| compound | symmetry | case | method | S (ne = 10¹⁹ cm⁻³, T = 300 K, constant τ) [μV/K] | m*_cond (10¹⁹ electrons/cm³, 300 K) [m0] | Nv*K* for 10¹⁹ electrons/cm³ at room temperature | n-type PF_max (300 K, τ = 10 fs) [μW/(cm K²)] | doping-optimised n-type power factor along the most favourable axis at room temperature for a 10 fs scattering time [μW/(cm K²)] | n-type power factor anisotropy at room temperature (best-axis peak over worst-axis value at the same doping) |
|---|---|---|---|---|---|---|---|---|---|
| Cu2ZnSnS4 | Pmn2_1 | temperature: 300, bands: hse06, doping: 19 | Boltzmann transport at a constant relaxation time (r2SCAN's bands fitted to HSE06's, with spin-orbit coupling) | -114 | 0.22 | 0.8 | 1.7 | 1.9 | 1.4 |
| SrAg2GeS4 | I-42m | temperature: 300, bands: hse06, doping: 19 | Boltzmann transport at a constant relaxation time (r2SCAN's bands fitted to HSE06's, with spin-orbit coupling) | -131 | 0.24 | 1.0 | 2.0 | 2.3 | 1.7 |